Computed values

HSE06 run on Mg₂Si (magnesium silicide) (Fm3̄m), (110) slab, thickness t = 9.0 Å finished: calculated band gap = 1.00 eV; vs experiment: bulk Mg2Si (cubic, Fm-3m): band gap 0.77 eV
optB88-vdW run on Mo₃ReTe₈ (Pmm2), neutral tellurium vacancy (V_{Te}) (site 4 of 4), supercell of 24 atoms finished: DOS within ~0.4 eV of EF = 0.395 states/eV per atom
r2SCAN run on ordered In₀.₂Ga₀.₂Al₀.₆As (Cm) (remark: doubtful: it includes the strain energy of another functional's geometry) finished: formation energy per atom = -0.54 eV/atom
WC run on fcc nickel, (111) slab, thickness t = 8.1 Å finished: DOS within ~0.2 eV of EF = 1.817 states/eV per atom, spin polarization near the Fermi level = -80.62 %, maximum local spin moment = 0.717 μB
PBEsol run on SrAuSi3 (I4mm), Ag substituting for Au, 1 in 5 finished: lattice parameter a = 4.384 Å, lattice parameter c = 9.923 Å, doped-site bond distance d_avg, averaged over the 5 nearest neighbours = 2.529 Å, atomic volume change ΔΩ/Ω0 = 0.241 %
r2SCAN run on CsRbPtCl6 (F-43m) finished: hole effective mass (harmonic mean over directions) = 3.160 m_e, mixing energy relative to Cs₂PtCl₆ and Rb₂PtCl₆ in the Fm3̄m structure = 3.419 meV per atom
PBE+D3(BJ) run on ordered Cd₀.₅Zn₀.₅PS₃ (C2), atomically thin sheet, 2 layers thick finished: conduction band minimum below the vacuum level = 4.05 eV
r2SCAN run on Si₃GeSn₂ (Imm2) finished: formation energy per atom = 0.13 eV/atom
PET-OMat-S (machine-learned potential) run on Ti₄CN₃ (P4/mmm), (110) slab, thickness t = 6.4 Å finished: E_surf = 1.21 J/m²
HSE06@PBE run on ordered Sn₀.₅Ge₀.₅S (Cm), (010) slab, thickness t = 7.7 Å finished: calculated band gap = 1.23 eV
PBE+D3(BJ) run on Na₂CdSnS₄ (I4̄2m), (001) slab, thickness t = 16.4 Å finished: conduction band minimum below the vacuum level = 5.56 eV
PBEsol run on InN (indium nitride) (F4̄3m), (110) slab, thickness t = 7.0 Å finished: E_surf = 1.45 J/m²
PBE+D3(BJ) run on NbWS₂Se₂ (P6̄m2), vanadium on the niobium site, 1 out of 4 finished: lattice parameter a = 3.257 Å, lattice parameter c = 12.39 Å, doped-site bond distance d_avg, averaged over the 6 nearest neighbours = 2.498 Å, atomic volume change ΔΩ/Ω0 = -1.013 %
PBEsol run on ordered Ge₀.₂₅Si₀.₇₅ (Pmn2₁), (100) slab, 5.8 Å film with H-terminated surfaces finished: calculated band gap = 1.38 eV
PET-OMAD-S (machine-learned potential) run on Zr₂Ir (I4/mcm) finished: formation energy per atom = -0.66 eV/atom
PBEsol run on Al₂SiO₅ (Cmcm), neutral aluminum-on-silicon antisite defect (Al_{Si}), supercell of 48 atoms finished: mean outward displacement of first-shell atoms from the defect site = 0.081 Å, max. displacement of host atoms = 0.131 Å
PBEsol run on ThCd3 (P63/mmc), (0001) surface, 7.3 Å film (remark: doubtful) finished: DOS within ~0.2 eV of EF = 0.839 states/eV per atom
PBEsol run on Co₃Ni (P4/mmm), (110) slab, thickness t = 3.4 Å finished: calculated band gap = 0.00 eV
PBEsol run on Fe5Co4Pd (P4/mmm), Ru substituting for Co (8-fold site), 12.5% Ru finished: DOS within ~0.4 eV of EF = 0.940 states/eV per atom, spin polarization near the Fermi level = -49.77 %, total spin magnetic moment of the cell = 41.64 μB, maximum local spin moment = 2.853 μB
GFN1-xTB (tight binding) run on NbMoS₄ (P6̄m2), bismuth on the molybdenum site (Bi_{Mo}), 1 out of 4 (remark: doubtful: it relaxed to a cell whose proportions differ from the given one's by over 8%) finished: DOS within ~0.4 eV of EF = 0.669 states/eV per atom
PBEsol run on MgGeP₂ (magnesium germanium phosphide) (I4̄2d), (110) slab, thickness t = 4.1 Å finished: E_surf = 0.68 J/m²
PBE run on Ni₃Al₄ (C2/m), (001) slab, thickness t = 9.1 Å finished: DOS within ~0.2 eV of EF = 0.566 states/eV per atom
SevenNet-l3i5 (machine-learned potential) run on In₄NP₃ (R3m), (112̄0) slab, thickness t = 10.2 Å finished: E_surf = 0.44 J/m²
PBE run on ordered Cd₀.₂Zn₀.₈Se (I4̄m2), (100) slab, thickness t = 4.1 Å finished: E_surf = 0.23 J/m²
PBEsol run on In₂GaNSb₂ (I4̄m2), (100) slab, thickness t = 6.1 Å finished: calculated band gap = 0.00 eV
PBEsol run on ordered W₀.₅Mo₀.₅ (Cmmm), (100) slab, thickness t = 9.4 Å finished: E_surf = 3.93 J/m²
HSE06 run on InAlO₃ (P6₃/mmc) finished: calculated widest gap in the density of states around EF = 4.098 eV, calculated HOMO-LUMO gap = 4.098 eV
PBEsol run on Fe₂As (diiron arsenide) (P4/nmm), (001) slab, thickness t = 17.3 Å finished: DOS within ~0.2 eV of EF = 0.893 states/eV per atom, spin polarization near the Fermi level = -59.40 %, maximum local spin moment = 2.471 μB
r2SCAN run on MgAg6Zn (P4/mmm), Al substituting for Mg, 1 in 4 finished: substitution energy E_sub = 0.35 eV
r2SCAN run on HfVTe4 (P2/m), sheet, 1 layer finished: workfunction = 5.09 eV
vdW-DF-C09 run on R8 Ge (R-3), B substituting for Ge (site 2 of 2), 1 in 32 (remark: doubtful: it includes the strain energy of another functional's geometry) finished: substitution energy E_sub = 1.08 eV
PBE+D3(BJ) run on ordered Zr₀.₅Ti₀.₅S₂ (P3̄m1), neutral sulfur interstitial (Sᵢ), 24-atom supercell, referenced to the pure elements finished: formation energy = 1.50 eV